First-principles data

crystal & system & theory & remark & result \\
\hline
dissociation of adsorbed CH3C(CH3)N into adsorbed CH3C(CH2)N and H on Mo(110) & - & RPBE//rev-vdW-DF2 & - & ETS − EIS, with the adsorbed reactant as initial state 0.67 eV \\
surface reaction CH3OH_ads → CH3_ads + OH_ads on Rh(111) with a Cl precoverage of 6.0 × 10¹⁴ atoms/cm² & 1.01 nm² cell & rev-vdW-DF2 & this method missed its lab check on clean surfaces' barriers & ETS − EIS, with the adsorbed reactant as initial state 1.84 eV; activation energy of the reverse reaction from the separately adsorbed products 1.53 eV; Ea,app (from the gas-phase reactant) 1.09 eV; change in transition-state energy from the clean surface, with both energies relative to the gas -0.09 eV \\